Crystal & Space group & Method & Fractional area of the dominant set of symmetry-equivalent faces on the Wulff polyhedron [%] \\
\hline
sodium bismuth niobium oxide (NaBi5Nb4O18) & Cm, no. 8 & r²SCAN & 20 \\